First-principles data

LuNi0.5Cr0.5O3 (space group Pnma), random alloy; r²SCAN+U; mean nearest neighbour distances (Ni–O): 1.99 Å; mean nearest neighbour distances (Cr–O): 1.96 Å
Sr0.333Ca0.667Ta2O6 (space group Pnma), random alloy; r2SCAN meta-GGA; mean nearest neighbour distances (Sr–O): 2.56 Å; mean nearest neighbour distances (Ca–O): 2.50 Å
Sc0.5In1.5Ge2O7 (space group C2/m), random alloy; r2SCAN meta-GGA; mean nearest neighbour distances (Sc–O): 2.13 Å; mean nearest neighbour distances (In–O): 2.18 Å
InPSb (Sb content 51.1%) (space group F-43m), substitutionally disordered alloy; r²SCAN+rVV10; mean nearest neighbour distances (In–P): 2.59 Å; mean nearest neighbour distances (In–Sb): 2.79 Å
ZnSeS (S content 25.5%) (space group F-43m), substitutionally disordered alloy; r2SCAN meta-GGA; mean nearest neighbour distances (Zn–Se): 2.45 Å; mean nearest neighbour distances (Zn–S): 2.35 Å
(In₀.₂₅Gd₀.₇₅)₂O₃ (space group Ia-3), substitutionally disordered alloy; r2SCAN meta-GGA; mean nearest neighbour distances (In–O): 2.23 Å; mean nearest neighbour distances (Gd–O): 2.32 Å
W0.75Hf0.25Se2 (space group P63/mmc), random alloy; r²SCAN+rVV10; mean nearest neighbour distances (W–Se): 2.54 Å; mean nearest neighbour distances (Hf–Se): 2.64 Å
Ag0.254Pt0.746 (space group Fm-3m), random alloy; r2SCAN meta-GGA; mean nearest neighbour distances (Ag–Ag): 2.79 Å; mean nearest neighbour distances (Ag–Pt): 2.83 Å; mean nearest neighbour distances (Pt–Pt): 2.80 Å
Sc₀.₅Y₀.₅Se (space group Fm-3m), substitutionally disordered alloy; r2SCAN meta-GGA; mean nearest neighbour distances (Sc–Se): 2.77 Å; mean nearest neighbour distances (Y–Se): 2.85 Å
Cu₂Cd₀.₀₈₃Zn₀.₉₁₇GeSe₄ (space group I-42m), substitutionally disordered alloy; r2SCAN meta-GGA; mean nearest neighbour distances (Cd–Se): 2.64 Å; mean nearest neighbour distances (Zn–Se): 2.48 Å
Pb₀.₈₆₇Zn₀.₁₃₃Te (space group Fm-3m), substitutionally disordered alloy; r²SCAN+rVV10; mean nearest neighbour distances (Pb–Te): 3.25 Å; mean nearest neighbour distances (Zn–Te): 3.13 Å
LaCu₀.₃₇₅Al₀.₆₂₅O₃ (space group R-3c), substitutionally disordered alloy; r2SCAN meta-GGA; mean nearest neighbour distances (Cu–O): 1.96 Å; mean nearest neighbour distances (Al–O): 1.91 Å